| crystal | symmetry | system | theory | result |
|---|---|---|---|---|
| RbFeI3 | P63/mmc | spins up-up-down-down | LDA (VWN) | electronic density of states near the Fermi level (within about 0.4 eV) 0.745 states/eV per atom; maximum spin magnetic moment on a single atom 3.289 μ_B; energy referenced to the calculation started from parallel spins -5.579 meV per Fe atom |
| tetragonal MgTl2CdF6 | P4/mmm | at p = 3 GPa | vdW-DF-cx | computed minimum direct energy gap 3.815 eV |